First-principles data

Within PBEsol, the (11-20) surface of Cu2Al3 (P-3m1) (8.2 Å film) is found to have a work function of 4.49 eV.

Within PBEsol, MgZrZn2 (110) (Fm-3m, no. 225) (6.9 Å thick layer) is found to have a surface energy of 1.38 J/m².

Within HSE06, a germanium substitutional on gallium (Ge_Ga) (site 2 of 2) in In4Ga3Sb7 (I-4m2, no. 119) (substitution level 1/6) is found to have a calculated gap between filled and empty levels of 0.000 eV.

Ga substituting for Zn in stannite CuZn2InS4 (I-42m) (1 in 8) was studied in LDA (remark: doubtful: it includes the strain energy of another functional's geometry), where its substitution energy equals 1.30 eV.

Mg2Cd2ZnS3Se2 (Cm) was studied in HSE06, where its mean distance from Cd to its 4 nearest neighbours equals 2.582 Å and its mean distance from Mg to its 4 nearest neighbours equals 2.508 Å.

A neutral missing antimony atom (v_Sb) (8-fold site) in Hf2SnSb3 (P-4m2, no. 115) (24-atom supercell, referenced to the pure elements) was studied in PET-MAD-S 1.6 (machine-learned potential), where its formation energy equals 0.59 eV.

Within rMS-RPBEl, titanium at a substitutional site (Ti_Pd) in face-centered cubic palladium (substitution level 1/27) is found to have a density of states within about 0.4 eV of the Fermi level of 1.392 states/eV per atom.

Within HSE06, a (100) surface slab of LaPdAuGe2 (around 9 Å in thickness, indices relative to the ordered structure's axes) is found to have a calculated band gap of 0.00 eV.

Within r2SCAN, neutral boron at an interstitial site (B_i) in Pd3Sb2S2 (I213, no. 199) (calculated in a cell of 28 atoms) (remark: doubtful: the cells may differ in a second way, such as a distortion that only some of them made, so their differences needn't come from the stated change) is found to have a density of states within about 0.4 eV of the Fermi level of 0.331 states/eV per atom.

Within HSE06+D3, an antimony substitutional on phosphorus (Sb_P) in MgP2H10O10 (P-1, no. 2) (substitution level 1/4) is found to have a lattice constant a of 5.171 Å, a lattice constant b of 6.847 Å, a lattice constant c of 7.042 Å, a mean distance from the doped site to its 3 nearest neighbours of 1.884 Å and a change in volume per atom of 6.353 %.

Within PBEsol, AgInSn3 (100) (C2/m, no. 12) (9.2 Å thick layer) is found to have a surface energy of 0.48 J/m².

Within r2SCAN+SOC, Rh3Cu4 (I4/mmm, no. 139) (remark: doubtful: it includes the strain energy of another functional's geometry) is found to have a formation energy of 0.05 eV per atom.